DFT results

crystal & case & method & remark & result \\
\hline
F-covered Ru(0001) (4.0 F atoms per nm² on the terrace) & etch step *RuO3 + *F → RuO3F(g) (the Ru is an adatom, and takes F from the terrace), 1.01 nm^2 surface supercell & r²SCAN+rVV10 & not checked against measurements & ΔE$_r$ to the lowest-energy adsorbed product found 0.54 eV \\
Mo(CO)$_2$(ads) → Mo(CO)(ads) + CO(ads) on N-covered Mo(321), initial N coverage 10.8 atoms nm⁻² & cell cross-section 1.11 nm^2 & r²SCAN+rVV10//rev-vdW-DF2 & this method puts whole depositions too far uphill; the surface itself rearranges; the layer rearranges into a higher form than its reference, and a lower one may exist; the layer rearranges into a lower form than its reference; the layer has a lower arrangement that the search missed; the search may have missed a lower arrangement of the layer & ΔE of reaction with adsorbates at infinite separation -0.39 eV \\
amorphous SiO$_2$ with 4.1 OH/nm² & reaction [C2F3O2]* + MoO2Cl2 → Cl* + [C2F3O2]MoO2Cl at a full inhibitor layer of CF3COOH (bound by CF3COOH + OH* → C2O2F3* + H2O; 3.4 per nm²), less one molecule per cell,, simulation cell cross-section 1.45 nm² & r²SCAN+rVV10 & not checked against measurements; one patch of a glass that a learned potential made; the slab has a lower form & final-state energy with products adsorbed, relative to reactants at infinite separation 0.03 eV; reaction energy to the fully separated products, referenced to the separated reactants 0.53 eV \\